First-principles data

Calculations on MgGeO3 [P4mm] with r2SCAN+D3(BJ) yield an a-axis length of 3.466 Å, a lattice parameter c of 4.610 Å, a calculated density of 4.346 g cm⁻³, an average nearest-neighbor distance ⟨d_NN⟩ of 1.850 Å and a min. NN distance for Mg of 2.071 Å. Experiment gives MgGeO3 (ilmenite, R-3) a density of 4.97 g/cm³.
With DFT (PBEsol), we obtain for TaNb2Co8Al [R3m] a density of states within about 0.4 eV of the Fermi energy of 1.332 states/eV per atom and a largest atomic spin magnetic moment of 0.005 μ_B.
Calculations on triclinic C14H16Cl2N2O6 [P-1, No. 2] (biaxial ε_∥ = +2.4%, (100) plane) with r2SCAN+D3(BJ) yield a largest C–ligand distance in the first coordination shell of 1.515 Å.
With r2SCAN+SOC, we obtain for hexagonal PbAgSr [P-62m, No. 189] a cell volume per atom of 28.2 Å3/atom.
With DFT (PBEsol), we obtain for rhombohedral NiCd6 [R-3, No. 148] an incompressibility of 80 GPa.
With MS-PBEl, we obtain for cubic Ag3Cd [Pm-3m, No. 221] a cell volume per atom of 17.9 Å3/atom.
With r2SCAN meta-GGA, we obtain for tetragonal GaNiMg [I4mm, No. 107] (at the lattice parameters of MgPdGa) a density of states within about 0.2 eV of the Fermi energy of 0.418 states/eV per atom, an avg. Fermi velocity v_F of 6.134 10⁵ m/s, a VRH shear modulus G of 31.52 GPa, a Hill Young's modulus E_H of 78.92 GPa, a C11 of 81.52 GPa and a C12 of 58.58 GPa.
Calculations on a freestanding sheet of InSiTe3 (biaxially strained in plane by -3%) with DFT-LDA (remark: doubtful) yield an electron effective mass of 0.29 mₑ.
Calculations on rhombohedral SnLa2Cl2 [R-3m, No. 166] with LDA+SOC (remark: doubtful: it includes the strain energy of another functional's geometry) yield an E_f of -1.68 eV/atom.
Calculations on PdCuAuIn [Pmmm] (at 4.5 GPa) with SCAN+rVV10 yield a theoretical E_g of 0.00 eV.
Calculations on rhombohedral Sn2SrBaCl12 [R-3m, No. 166] with DFT (PBEsol) yield a calculated density of 2.837 g cm⁻³, an average nearest-neighbor distance ⟨d_NN⟩ of 2.522 Å, an a-axis length of 10.90 Å, a lattice parameter c of 15.14 Å and a mean radius of the first coordination shell around the chlorine site of 2.449 Å.
Calculations on Au3NbTe4 [P-42m] with r2SCAN meta-GGA yield a theoretical E_g of 0.00 eV.
With r2SCAN meta-GGA, we obtain for tetragonal GaMn2Ta [P4/mmm, No. 123] a density of states within about 0.2 eV of the Fermi energy of 0.721 states/eV per atom, an avg. Fermi velocity v_F of 2.775 10⁵ m/s, a near-E_F spin polarization of -11.67 % and a largest atomic spin magnetic moment of 2.258 μ_B.
Calculations on monoclinic Ga4Cu2La3 [C2/m, No. 12] with PET-MAD-S 1.6 (machine-learned potential) (remark: without LO-TO splitting) yield a top zone-centre optical mode of 176 cm⁻¹.
With DFT (PBEsol), we obtain for tetragonal Ga5Mn2Hf [I4/mmm, No. 139] (nonmagnetic calculation) a cell volume per atom of 14.5 Å3/atom.
Calculations on tetragonal AuAgPt6 [P4/mmm, No. 123] with r2SCAN meta-GGA yield a cell volume per atom of 15.7 Å3/atom.
Calculations on Ti6O [P-31m] with r2SCAN-L yield a density of states within about 0.2 eV of the Fermi energy of 0.738 states/eV per atom.
With TPSSh, we obtain for trigonal PtSn2S3Se3 [P3m1, No. 156] (uniaxial [1-100] strain of +1%, laterally clamped) a theoretical E_g^dir of 1.815 eV.
Calculations on Sr2FeNbO6 [C2/m] (+2.4% uniaxial strain along [010], other dimensions held) with HSE06 hybrid DFT (remark: not the ground state) yield a largest atomic spin magnetic moment of 4.189 μ_B, an E_strain of 6.270 meV per atom and a uniaxial stress (tension positive) of 6.657 GPa.
Calculations on tetragonal Au6PtCd [I4/mmm, No. 139] with MACE-MPA-0 (machine-learned potential) yield a VRH shear modulus G of 24.54 GPa, a Hill Young's modulus E_H of 69.36 GPa, a C11 of 155.5 GPa, a C12 of 124.7 GPa, a C13 of 121.9 GPa and a C33 of 151.7 GPa.
Calculations on orthorhombic Ag2Ni3Rh [Amm2, No. 38] with HSE06 hybrid DFT yield a net spin moment of 0.50 μB/atom.
Calculations on tetragonal Co3Cr2 [I4/mmm, No. 139] with DFT (PBEsol) (remark: doubtful) yield a net spin moment of 0.10 μB/atom.
Calculations on tetragonal Ni3CoGe2 [P4mm, No. 99] (biaxial ε_∥ = +1.6%, (001) plane) with DFT (PBEsol) yield a cell volume per atom of 12.0 Å3/atom.
With SevenNet-l3i5 (machine-learned potential), we obtain for tetragonal Au3Cr [I4/mmm, No. 139] a VRH shear modulus G of 17.06 GPa, a Hill Young's modulus E_H of 48.82 GPa, a C11 of 139.9 GPa, a C12 of 104.4 GPa, a C13 of 110.5 GPa and a C33 of 128.0 GPa.